With r2SCAN+rVV10, we obtain for the reaction [C2H2N3]* + Ru(tmm)(CO)3 → [C2H2N3]Ru(tmm)(CO)2* + CO (Ru(tmm)(CO)3 = tricarbonyl(trimethylenemethane)ruthenium) at a full inhibitor layer of 1,2,4-triazole (bound by triazole → C2H2N3* + ½ H2; 5.6 per nm²), less one molecule per cell, on bare (100) face of TiN (1.78 nm² cell) (remark: its electronic state is in doubt) a TS bond length of the reacting Ru–N pair of 2.20 Å and a TS bond length of the reacting Ru–C pair of 2.51 Å.

With r2SCAN+rVV10, we obtain for the reaction [C7H18NO2Si]* + Ru(tmm)(CO)3 → [C7H18NO2Si]Ru(tmm)(CO)2* + CO (Ru(tmm)(CO)3 = tricarbonyl(trimethylenemethane)ruthenium) at a full inhibitor layer of (3-aminopropyl)triethoxysilane (bound by APTES + H* → SiC7H18NO2* + C2H6O; 1.4 per nm²), less one molecule per cell, on a-SiO₂ slab with 4.1 surface OH per nm² (1.45 nm² cell) (remark: an unconfirmed saddle; one patch of a glass that a learned potential made; the slab has a lower form) a TS bond length of the reacting Ru–N pair of 2.80 Å and a TS bond length of the reacting Ru–C pair of 2.48 Å.

Calculations on the reaction [C6H17N2Si]* + Ru(dmbd)(CO)3 → [C6H17N2Si]Ru(dmbd)(CO)2* + CO (Ru(dmbd)(CO)3 = tricarbonyl(2,3-dimethylbutadiene)ruthenium) at a full inhibitor layer of bis(dimethylamino)dimethylsilane (bound by SiMe2(NMe2)2 → SiC6H17N2* + ½ H2; 1.9 per nm²) on bare (0001) face of ruthenium (1.57 nm² cell) with r2SCAN+rVV10 (remark: an unconfirmed saddle) yield a TS bond length of the reacting Ru–N pair of 2.85 Å and a TS bond length of the reacting Ru–C pair of 2.53 Å.

Calculations on the reaction [C6H6N]* + Ru(tmm)(CO)3 → [C6H6N]Ru(tmm)(CO)2* + CO (Ru(tmm)(CO)3 = tricarbonyl(trimethylenemethane)ruthenium) at a full inhibitor layer of aniline (bound by aniline + OH* → C6H6N* + H2O; 2.3 per nm²) on hydroxylated m-ZrO₂(1̄11) with 4.5 bridging OH/nm² (1.33 nm² cell) with r2SCAN+rVV10 (remark: an unconfirmed saddle) yield a TS bond length of the reacting Ru–N pair of 3.09 Å and a TS bond length of the reacting Ru–C pair of 2.82 Å.

Calculations on the reaction Ru(dmbd)(CO)3 → Ru(dmbd)(CO)2* + CO (Ru(dmbd)(CO)3 = tricarbonyl(2,3-dimethylbutadiene)ruthenium) at a full inhibitor layer of acetic acid (bound by AcOH + NH2* → C2H3O2* + NH3; 4.3 per nm²) on amorphous Si₃N₄ surface with 4.3 NH₂ nm⁻² and 4.3 NH nm⁻² (1.16 nm² cell) with r2SCAN+rVV10 (remark: a spectator ligand has slipped on or left its metal; one patch of a glass that a learned potential made; the slab has a lower form) yield a TS bond length of the reacting Ru–N pair of 2.35 Å and a TS bond length of the reacting Ru–C pair of 2.85 Å.

With r2SCAN+rVV10, we obtain for the reaction Ru(tmm)(CO)3 → Ru(tmm)(CO)2* + CO (Ru(tmm)(CO)3 = tricarbonyl(trimethylenemethane)ruthenium) at a full inhibitor layer of (dimethylamino)trimethylsilane (bound by SiMe3(NMe2) + H* → SiC3H9* + C2H7N; 2.5 per nm²), less one molecule per cell, on NH₂/OH/NH-terminated amorphous Si₂N₂O (1.7, 3.4 and 3.4 groups/nm², respectively) (1.18 nm² cell) (remark: one patch of a glass that a learned potential made; the slab has a lower form) a TS bond length of the reacting Ru–N pair of 3.22 Å and a TS bond length of the reacting Ru–C pair of 3.10 Å.

Calculations on the reaction [C4H12NSi]* + Ru(tmm)(CO)3 → [C4H12NSi]Ru(tmm)(CO)2* + CO (Ru(tmm)(CO)3 = tricarbonyl(trimethylenemethane)ruthenium) at a full inhibitor layer of bis(dimethylamino)dimethylsilane (bound by SiMe2(NMe2)2 + H* → SiC4H12N* + C2H7N; 1.7 per nm²), less one molecule per cell, on amorphous HfO2 with 6.7 OH per nm² (1.19 nm² cell) with r2SCAN+rVV10 (remark: an unconfirmed saddle; one patch of a glass that a learned potential made) yield a TS bond length of the reacting Ru–N pair of 2.88 Å and a TS bond length of the reacting Ru–C pair of 2.67 Å.

Calculations on the reaction [C4H12NSi]* + Ru(tmm)(CO)3 → [C4H12NSi]Ru(tmm)(CO)2* + CO (Ru(tmm)(CO)3 = tricarbonyl(trimethylenemethane)ruthenium) at a full inhibitor layer of bis(dimethylamino)dimethylsilane (bound by SiMe2(NMe2)2 + H* → SiC4H12N* + C2H7N; 1.8 per nm²), less one molecule per cell, on a-Al₂O₃ slab with 7.2 surface OH per nm² (1.11 nm² cell) with r2SCAN+rVV10 (remark: an unconfirmed saddle; one patch of a glass that a learned potential made; the slab has a lower form) yield a TS bond length of the reacting Ru–N pair of 2.95 Å and a TS bond length of the reacting Ru–C pair of 2.61 Å.